| compound | symmetry | case | method | remark | result |
|---|---|---|---|---|---|
| Ga-vacancy defect near the interface of a pseudomorphically strained Al0.5Ga0.5N epilayer on GaN(0001) | - | 4.2 Å into the GaN from interface 2, the N face, (000-1), of GaN against Al0.5Ga0.5N, at a site bonded to 4 N | TASK | one site in one model; a broken-symmetry spin state; the same calculation in HSE06 missed its lab check | U_eff (q = 0) 0.80 eV |
| dissociation of adsorbed Ir(CH2CHCH2)3 into adsorbed Ir(CH2CHCH2)2(CH2CHCH) and H on CH2CHCH2-precovered Ir(211) (2.2 CH2CHCH2 per nm²) | - | 1.82 nm² cell | r2SCAN+rVV10//rev-vdW-DF2 | the same calculation in rev-vdW-DF2 missed its lab check on clean surfaces' barriers | Ea from the adsorbed reactant 0.22 eV; transition-state energy relative to the gas-phase reactant -3.11 eV; transition-state energy relative to that on the clean surface, both referenced to the gas phase 3.04 eV |
| In-Zn-O in the amorphous phase (In:Zn at. ratio 5:1) | - | O atom (bonded to 3 In at 2.13 to 2.21 Å), defect-free, quenched sample 4 | LAK on r2SCAN geometries | such values missed their lab check; a learned potential made the glass | C_Q(¹⁷O) -2.05 MHz |
| wurtzite AlN | P6_3mc | Be_Al, charge -1, atom: N with 1 Be at 1.83 Å and 3 Al at 1.86 Å, 1.8 Å from the defect | HSE06 ΔSCF on r2SCAN geometries | such values missed their lab check | N 1s core-level shift relative to the perfect crystal -1.01 eV |
| rutile GeO2 | - | Zn_Ge, charge -1, spin 1/2, about D2h symmetry, nucleus: O with 2 Ge at 1.80 Å and 1 Zn at 2.02 Å, 2.02 Å from the atom with the most spin, mean of 2 alike | HSE06 | - | ¹⁷O HFC principal value Aii (lowest in magnitude) 6.84 MHz; intermediate-magnitude principal value of the ¹⁷O hyperfine tensor 7.11 MHz; principal component of A(¹⁷O) with the largest absolute value 7.39 MHz; A_iso^core(¹⁷O) -0.21 MHz |
| diamond (C) | - | Zr_C, net spin 0 μB at charge 0 and 1 μB at charge -1 | HISS | - | configuration-coordinate difference ΔQ between the q = 0 and q = -1 equilibrium geometries 4.43 amu^½ Å; maximum displacement of any atom between the q = 0 and q = -1 geometries 0.43 Å |
| OH-covered amorphous InGaZnO4 (6.9 nm⁻²) | - | etch step *Zn + *OH + HF(g) + NH3(g) → *Zn-F + H2O(g) + NH3(g) (HF turning OH into H2O, with NH3 as the proton's relay, with its F going to Zn), 1.16 nm² cell | ωB97M-V//r2SCAN+rVV10 | not checked against measurements; one patch of a glass that a learned potential made; the product is barely a minimum; the surface is metastable, as it has a lower form | energy of the adsorbed product state with respect to the separated reactants -1.58 eV |
| 4H-SiC | P63mc | Cl on C's site next to P on Si's site, 4H polytype, charge -1, spin 1/2, on the hexagonal site of C and the quasi-cubic site of Si, about C1 symmetry, nucleus: C with 4 Si at 1.84 to 1.89 Å, 1.84 Å from the atom with the most spin | DD-PBE0 on HSE06 geometries | rough, as it's sensitive to the k-mesh | ¹³C Fermi contact term a 21.4 MHz; anisotropic ¹³C HFC A_aniso (A∥ = A_iso + 2A_aniso) 2.77 MHz |
| a-InGaZnO (In:Ga:Zn = 3:1:1) | - | O atom (bonded to 2 In and 1 Ga; 3.01 Å from the defect) at an O vacancy holding one H (charge +1; as H on metal; the missing O was bonded to 2 In and 2 Zn; nearest metals Zn at 1.9 Å, Zn at 1.9 Å, In at 2.1 Å, In at 2.5 Å and Zn at 3.7 Å) | r2SCAN | such values missed their lab check; a learned potential made the glass | C_Q(¹⁷O) 4.98 MHz; EFG asymmetry parameter η 0.48 |
| CHCHCCHCHC(ads) on Rh(100) | - | - | rev-vdW-DF2 | - | smallest bond length between C of the adsorbate and Rh of the surface 1.97 Å; maximum C–C bond distance in the adsorbate 1.46 Å |
| Ga-Zn-O in the amorphous phase (Ga:Zn at. ratio 1:5) | - | O atom (bonded to 4 Zn; to 5 Zn without the defect; 3.05 Å from the defect) at interstitial H (charge -1; as a hydroxyl; nearest metals Zn at 2.4 Å, Zn at 2.6 Å, Zn at 2.7 Å, Zn at 2.7 Å and Zn at 2.7 Å) | HSE06 on r2SCAN geometries | such values missed their lab check; a learned potential made the glass; metals trap two of the electrons, and in HSE06 such forms are almost never as stable as charge +1; includes a lasting rearrangement of the glass | C_Q(¹⁷O) 2.83 MHz |
| ferroelectric orthorhombic HfO2 | - | Al_Hf, net spin 1 μB at charge 0 and 0 μB at charge -1 | HSE06 + one-dimensional multiphonon theory | the same atoms are lower as another defect; from an extrapolated curve; near or past the s-wave limit, so it only shows fast capture; such values missed their lab check badly, and real capture can be far faster | direct multiphonon hole capture cross-section at room temperature, charge state -1 2.1e-13 cm²; direct multiphonon hole capture cross-section at 150 K, charge state -1 4.4e-13 cm²; direct multiphonon hole capture cross-section at 450 K, charge state -1 1.3e-13 cm²; Cp (300 K, direct multiphonon capture, defect charge q = -1 before capture) 1.3e-06 cm³/s; thermal activation energy of σp near 300 K, hole capture by the defect in charge state -1 -0.03 eV |
| initially bare Au(100), after adsorbing 11.9 Cl per nm² | - | 1.34 nm² cell | r2SCAN+rVV10 | a rebuilt layer, which a real surface needn't reach | average Bader charge before modification on lifted surface Au bonded to 2 added Cl -0.05 e; mean q_Bader(Au) after modification, lifted surface Au bonded to 2 added Cl atoms 0.41 e; pre-modification mean bond distance of intact back bonds to Au for lifted surface Au coordinated by 2 added Cl 2.901 Å; mean length after the modification step of the back bonds to gold that remain intact, at a lifted surface gold atom bonded to 2 of the added chlorine atoms 3.235 Å |
| NH2/H-terminated Si(100)-(2×1) (one of each per dimer, all NH2 on the same side of the dimer row) | - | band of the N-C stretch of CH2 bonded to C and N (mixed with the C-C stretch of CH3 bonded to C; wag of NH2 bonded to Hf and Si; the lower in wavenumber of 2 such; one mode per cell) at the reacting site after the step N-H* + Hf(NEtMe)4 → N-Hf(NEtMe)3* + HNEtMe, 1.2 nm² cell | r2SCAN+rVV10 | the product may have lower forms | bond length averaged over the stretching bonds 1.456 Å; interatomic force constant along the bond axis, from the Cartesian Hessian 18.5 eV/Å²; participation of the named motion in the band 23 % |
| TaN | P-6m2 | Fe_N | r2SCAN | - | Bader charge on Fe -0.66 e; local magnetic moment on Fe 1.26 μ_B; trace of the relaxation volume tensor 10.9 Å³; nearest Fe–Ta separation 2.33 Å; nearest Fe–N separation 2.93 Å |
| In-Zn-O in the amorphous phase (In:Zn at. ratio 1:5) | - | O atom (bonded to 4 Zn; 3.61 Å from the defect) at an O vacancy (charge 0; the missing O was bonded to 4 Zn; nearest metals Zn at 1.7 Å, Zn at 1.8 Å, Zn at 1.9 Å, Zn at 2.1 Å and Zn at 3.2 Å) | r2SCAN | such values missed their lab check; a learned potential made the glass; it may ionize in a larger cell | C_Q(¹⁷O) 2.51 MHz; EFG asymmetry parameter η 0.52 |